Computed values

Calculations on LaIr3Zn2 (space group P6/mmm) with DFT (r2SCAN) yield a volume of 17.4 Å³ per atom.
With DFT (r2SCAN), we obtain for Sc5Tc2O12 (space group C2/m, #12) a volume of 11.2 Å³ per atom.
With r2SCAN+rVV10, we obtain for Rb3CePm2S6 (space group C2/m, #12) a volume of 28.9 Å³ per atom.
With DFT (r2SCAN), we obtain for Sr4ZnIn (space group P4/mmm) an elastic stiffness C11 of 39.6 GPa, an elastic stiffness C12 of 8.1 GPa, an elastic stiffness C13 of 12.8 GPa, an elastic stiffness C33 of 28.1 GPa, an elastic stiffness C44 of 13.4 GPa and an elastic stiffness C66 of 16.2 GPa.